Calculations on the reaction Ru(CH2CHCHCH2)(PhEt)(g) + 24 H2O(g) → Ru(s) + 12 CO2(g) + 32 H2(g) (PhEt: ethylbenzene) with RPBE//rev-vdW-DF2 (remark: this method missed its lab check, putting depositions too far uphill) yield an electronic contribution to the reaction energy of 9.61 eV, a free energy of reaction, ΔG_r, at 200 °C and a partial pressure of 1 bar for each gas of -5.69 eV, a free energy of reaction, ΔG_r, at 300 °C and a partial pressure of 1 bar for each gas of -7.70 eV and a free energy of reaction, ΔG_r, at 400 °C and a partial pressure of 1 bar for each gas of -9.80 eV.
With r2SCAN+rVV10//rev-vdW-DF2, we obtain for the reaction Ir(acac)(CO)2(g) → Ir(s) + 3/2 C2H4(g) + 4 CO(g) + 1/2 H2(g) (acac: acetylacetonate) (remark: this method missed its lab check, putting depositions too far uphill) an electronic contribution to the reaction energy of 5.20 eV, a free energy of reaction, ΔG_r, at 200 °C and a partial pressure of 1 bar for each gas of 1.13 eV, a free energy of reaction, ΔG_r, at 300 °C and a partial pressure of 1 bar for each gas of 0.39 eV and a free energy of reaction, ΔG_r, at 400 °C and a partial pressure of 1 bar for each gas of -0.36 eV.